Computed values

We ran PBEsol+DMFT on CoMn2Pt5 in P3m1, trigonal and found that its largest long-lived d-shell local moment in the paramagnetic state is 3.855 μB and its largest instantaneous d-electron local moment is 3.971 μB.
When NiMoO3 in R-3 is calculated with PBEsol+DMFT, the largest long-lived d-shell local moment in the paramagnetic state is 1.727 μB and the largest instantaneous d-electron local moment is 1.838 μB.
When FeIr3 in Cmcm, orthorhombic (+2% biaxial strain in the (001) plane) is calculated with PBEsol+DMFT, the largest long-lived d-shell local moment in the paramagnetic state is 1.194 μB, the largest instantaneous d-electron local moment is 2.170 μB and the mass enhancement m*/m is 1.663.
We ran PBEsol+DMFT on beta-Zn2V2O7 in C2/m and found that its largest long-lived d-shell local moment in the paramagnetic state is 0.000 μB and its largest instantaneous d-electron local moment is 1.468 μB.
We ran PBEsol+DMFT on LuNiSi2 in Cmcm, orthorhombic and found that its largest long-lived d-shell local moment in the paramagnetic state is 0.063 μB, its largest instantaneous d-electron local moment is 0.994 μB and its mass enhancement m*/m is 1.083.
When Ba2MnO3 in P-3m1 is calculated with PBEsol+DMFT, the largest long-lived d-shell local moment in the paramagnetic state is 4.889 μB and the largest instantaneous d-electron local moment is 4.900 μB.
We ran PBEsol+DMFT on K2NiF4-type La2NiO4 (+5.4% shear strain between [100] and [001]) (remark: not the ground state) and found that its largest long-lived d-shell local moment in the paramagnetic state is 1.825 μB and its largest instantaneous d-electron local moment is 1.880 μB.
We ran PBEsol+DMFT on CrGa in I4_1/amd, tetragonal (remark: not the ground state) and found that its largest long-lived d-shell local moment in the paramagnetic state is 2.608 μB and its largest instantaneous d-electron local moment is 3.136 μB.
When PdSb3Sc2 in P-4m2, tetragonal is calculated with PBEsol+DMFT, the largest long-lived d-shell local moment in the paramagnetic state is 0.006 μB, the largest instantaneous d-electron local moment is 0.695 μB and the mass enhancement m*/m is 1.004.
When CoHg4Y5 in P4/mmm, tetragonal (at 1 GPa) is calculated with PBEsol+DMFT, the largest long-lived d-shell local moment in the paramagnetic state is 0.721 μB, the largest instantaneous d-electron local moment is 1.591 μB and the mass enhancement m*/m is 1.340.
We ran PBEsol+DMFT on Al2C2Cr3 in Cmmm, orthorhombic (remark: not the ground state) and found that its largest long-lived d-shell local moment in the paramagnetic state is 1.972 μB and its largest instantaneous d-electron local moment is 2.651 μB.
When Ru2Te in P6_3/mmc, hexagonal is calculated with PBEsol+DMFT, the largest long-lived d-shell local moment in the paramagnetic state is 0.185 μB, the largest instantaneous d-electron local moment is 1.558 μB and the mass enhancement m*/m is 1.254.
When Cu2Fe in P2_1/m, monoclinic (+4.5% shear strain between [100] and [010]) is calculated with PBEsol+DMFT (remark: not the ground state), the largest long-lived d-shell local moment in the paramagnetic state is 2.219 μB and the largest instantaneous d-electron local moment is 2.537 μB.
When FeHf2Si in Cmcm, orthorhombic is calculated with PBEsol+DMFT, the largest long-lived d-shell local moment in the paramagnetic state is 0.404 μB, the largest instantaneous d-electron local moment is 1.745 μB and the mass enhancement m*/m is 1.385.
When Fe4GaIr2Ru2Ti4Zn3 in Fmm2, orthorhombic (at 4 GPa) is calculated with PBEsol+DMFT, the largest long-lived d-shell local moment in the paramagnetic state is 1.406 μB, the largest instantaneous d-electron local moment is 2.119 μB and the mass enhancement m*/m is 1.985.
We ran PBEsol+DMFT on Ag2BaMnO4 in I222, orthorhombic and found that its largest long-lived d-shell local moment in the paramagnetic state is 2.907 μB and its largest instantaneous d-electron local moment is 3.129 μB.
We ran PBEsol+DMFT on Re2S4Se2Ti in P3m1, trigonal (at 1 GPa) and found that its largest long-lived d-shell local moment in the paramagnetic state is 0.099 μB, its largest instantaneous d-electron local moment is 1.501 μB and its mass enhancement m*/m is 1.024.
When CuPdTi4 in Cmmm, orthorhombic is calculated with PBEsol+DMFT, the largest long-lived d-shell local moment in the paramagnetic state is 0.112 μB, the largest instantaneous d-electron local moment is 1.671 μB and the mass enhancement m*/m is 1.161.
We ran PBEsol+DMFT on Ca2NbO4 in I4/mmm, tetragonal and found that its largest long-lived d-shell local moment in the paramagnetic state is 0.332 μB, its largest instantaneous d-electron local moment is 1.489 μB and its mass enhancement m*/m is 1.336.
We ran PBEsol+DMFT on Co4Hf8Sb3Sn in Cm, monoclinic and found that its largest long-lived d-shell local moment in the paramagnetic state is 0.131 μB, its largest instantaneous d-electron local moment is 1.437 μB and its mass enhancement m*/m is 1.106.
When TiTaMo5 in Fmm2 is calculated with PBEsol+DMFT, the largest long-lived d-shell local moment in the paramagnetic state is 0.196 μB, the largest instantaneous d-electron local moment is 1.760 μB and the mass enhancement m*/m is 1.120.
We ran PBEsol+DMFT on Co3Ni2 in P4/mmm, tetragonal (+1.5% biaxial strain in the (110) plane) and found that its largest long-lived d-shell local moment in the paramagnetic state is 1.086 μB, its largest instantaneous d-electron local moment is 1.689 μB and its mass enhancement m*/m is 2.489.
When Ta2RhAuCo2Cd2 in P-4m2 (+2% biaxial strain in the (110) plane) is calculated with PBEsol+DMFT, the largest long-lived d-shell local moment in the paramagnetic state is 0.762 μB, the largest instantaneous d-electron local moment is 1.546 μB and the mass enhancement m*/m is 1.796.
When Ir4Pd5 in I4/mmm, tetragonal is calculated with PBEsol+DMFT, the largest long-lived d-shell local moment in the paramagnetic state is 0.058 μB, the largest instantaneous d-electron local moment is 0.742 μB and the mass enhancement m*/m is 1.035.